With r²SCAN+rVV10, we obtain for In2SbTe (space group P4/mmm) an Im ε_inter at ħω = 3 eV of 17 and an Im ε_inter at ħω = 5 eV of 5.2.
Calculations on NbRuSi (space group Ima2) with r2SCAN yield an Im ε_inter at ħω = 0.5 eV of 71, an Im ε_inter at ħω = 0.75 eV of 40, an Im ε_inter at ħω = 1 eV of 34, an Im ε_inter at ħω = 1.25 eV of 29, an Im ε_inter at ħω = 1.5 eV of 28 and an Im ε_inter at ħω = 2 eV of 31.
Calculations on Ca2Ni3P4 (space group P-4m2) with r2SCAN yield an Im ε_inter at ħω = 3 eV of 10 and an Im ε_inter at ħω = 5 eV of 7.7.
With r2SCAN, we obtain for TiCoRhSn (space group F-43m) an Im ε_inter at ħω = 3 eV of 24 and an Im ε_inter at ħω = 5 eV of 10.
With r2SCAN, we obtain for Sc2Ag2Ga3 (space group Cmcm) an Im ε_inter at ħω = 0.5 eV of 66, an Im ε_inter at ħω = 0.75 eV of 40, an Im ε_inter at ħω = 1 eV of 31, an Im ε_inter at ħω = 1.25 eV of 27, an Im ε_inter at ħω = 1.5 eV of 22 and an Im ε_inter at ħω = 2 eV of 19.
With r2SCAN, we obtain for ScNb5Mo6 (space group Immm) an Im ε_inter at ħω = 3 eV of 20 and an Im ε_inter at ħω = 5 eV of 18.
With r2SCAN, we obtain for Y2MgPd3Al4 (space group P-4m2) an Im ε_inter at ħω = 3 eV of 7.3 and an Im ε_inter at ħω = 5 eV of 6.2.
With r2SCAN, we obtain for Y3Ag3Zn8 (space group Immm) an Im ε_inter at ħω = 3 eV of 6.8 and an Im ε_inter at ħω = 5 eV of 7.0.
Calculations on Cu2Au6Ge (space group C2/m) with r2SCAN yield an Im ε_inter at ħω = 0.5 eV of 98, an Im ε_inter at ħω = 0.75 eV of 53, an Im ε_inter at ħω = 1 eV of 37, an Im ε_inter at ħω = 1.25 eV of 28, an Im ε_inter at ħω = 1.5 eV of 22 and an Im ε_inter at ħω = 2 eV of 13.
With r2SCAN, we obtain for Cu11Sb3 (space group Amm2) an Im ε_inter at ħω = 3 eV of 14 and an Im ε_inter at ħω = 5 eV of 6.9.
Calculations on Hf3Pd4Ge2Si2 (space group Immm) with r2SCAN yield an Im ε_inter at ħω = 3 eV of 15 and an Im ε_inter at ħω = 5 eV of 9.9.
Calculations on Zr5Rh2In4 (space group Pbam) with r2SCAN yield an Im ε_inter at ħω = 3 eV of 16 and an Im ε_inter at ħω = 5 eV of 10.